formula; case; functional; remark; result
the gas-phase reaction MoF6 + Si(NH2)3 → MoF5 + SiF(NH2)3; "second reactant: a molecular model of a K centre, which is a threefold Si with an unpaired electron; surface modeled: silicon nitride"; r2SCAN-D4//ωB97X-D3(BJ); "not checked against measurements; the pair has a much lower bound form, so the molecule may stay on the site instead"; ΔHr(T = 298 K) -256.8 kJ mol⁻¹
gas-phase reaction between MoOF₄ and SiH₄ yielding the addition product Mo(SiH₃)(OH)F₄; -; PW6B95-D3(BJ)//ωB97X-D3(BJ); "not checked against measurements; a species has a lower, rearranged form"; ΔHr(T = 298 K) 97.7 kJ mol⁻¹
the gas-phase reaction BHF2 → BF + HF; -; r2SCAN+rVV10//PBE0-D3(BJ); not checked against measurements; ΔHr(T = 298 K) 385.6 kJ mol⁻¹
gas-phase reaction MoO2Br2 → MoO2Br + Br; -; PBE0-D3(BJ); not checked against measurements; "ΔHr(T = 298 K) 350.4 kJ mol⁻¹; molar reaction entropy at 298 K, 1 bar 148 J/(mol K)"
the gas-phase silylation MoOF4 + SiH4 → MoO(SiH3)F3 + HF; -; PBE0-D3(BJ)//ωB97X-D3(BJ); not checked against measurements; ΔHr(T = 298 K) 84.6 kJ mol⁻¹
gas-phase reaction HfCl3(OMe) → HfHCl3 + HCHO; -; CCSD(T)//PBE0-D3(BJ); not checked against measurements; 298 K reaction enthalpy 295.4 kJ mol⁻¹
gas-phase reaction Al(CH3)2F → Al(CH3)2 + F; -; PBE0-D3(BJ); not checked against measurements; "ΔHr(T = 298 K) 644.7 kJ mol⁻¹; molar reaction entropy at 298 K, 1 bar 129 J/(mol K)"
the gas-phase reaction B(vinyl)Cl2 → BHCl2 + C2H2; -; ωB97M-V//PBE0-D3(BJ); not checked against measurements; "298 K reaction enthalpy 204.3 kJ mol⁻¹; Gibbs free energy of reaction at 298 K and 1 bar 162 kJ mol⁻¹; Gibbs free energy of reaction at 500 K and 1 bar 133 kJ mol⁻¹; Gibbs free energy of reaction at 700 K and 1 bar 103 kJ mol⁻¹"
gas-phase oxygen transfer Rh(acac) + N2O → RhO(acac) + N2; acac: acetylacetonate; PW6B95-D3(BJ)//ωB97X-D3(BJ); "the same calculation in ωB97M-V missed its lab check on transition metals' reaction enthalpies; a ground state's spin is unsure"; ΔHr(T = 298 K) -209.0 kJ mol⁻¹
homogeneous gas reaction Ga(C₂H₅)₃ + OH → Ga(C₂H₄)(C₂H₅)₂ + H₂O (abstraction route); -; ωB97M-V//ωB97X-D3(BJ); -; "ΔHr(T = 298 K) -117.5 kJ mol⁻¹; molar Gibbs energy change on reaction at 100 °C and a pressure of 1 bar -119.1 kJ mol⁻¹; molar Gibbs energy change on reaction at 200 °C and a pressure of 1 bar -120.2 kJ mol⁻¹; molar Gibbs energy change on reaction at 300 °C and a pressure of 1 bar -121.5 kJ mol⁻¹; molar Gibbs energy change on reaction at 400 °C and a pressure of 1 bar -122.8 kJ mol⁻¹"
the gas-phase reaction SiCl3(OiPr) → SiCl3(OH) + propene; -; CCSD(T)//PBE0-D3(BJ); not checked against measurements; 298 K reaction enthalpy 66.2 kJ mol⁻¹
gas-phase reaction Al(iPr-amd)I2 → Al(CH3)I2 + CH3CH(CH3)NC(CH3)NCHCH3; iPr-amd: N,N'-diisopropylacetamidinate; RPBE//PBE0-D3(BJ); not checked against measurements; ΔHr(T = 298 K) 199.1 kJ mol⁻¹
gas-phase reaction cyclo[CH2CH2CH2CH2CHCH] → cyclo[CH2CH2CH2CHCHCH] + H; -; PBE0-D3(BJ); not checked against measurements; "ΔHr(T = 298 K) 330.3 kJ mol⁻¹; molar reaction entropy at 298 K, 1 bar 120 J/(mol K)"
gas-phase reaction GaH2Cl → GaH + HCl; -; PBE0-D3(BJ); not checked against measurements; "298 K reaction enthalpy 186.4 kJ mol⁻¹; ΔS of reaction at T = 298 K and p = 1 bar 122 J/(mol K)"
the gas-phase silylation Pt(MeCp)(CH3)3 + SiH4 → Pt(SiH3)(CH3)3 + MeCpH; MeCpH: 1-methylcyclopentadiene; PBE0-D3(BJ)//ωB97X-D3(BJ); "not checked against measurements; a species has a lower, rearranged form"; ΔHr(T = 298 K) 70.4 kJ mol⁻¹
gas-phase reaction cyclo[C(CH2CH3)(SiH3)CHCHCHCH] → cyclo[C(CHCH3)CHCHCHCH] + SiH4; -; RPBE//PBE0-D3(BJ); not checked against measurements; ΔHr(T = 298 K) 52.3 kJ mol⁻¹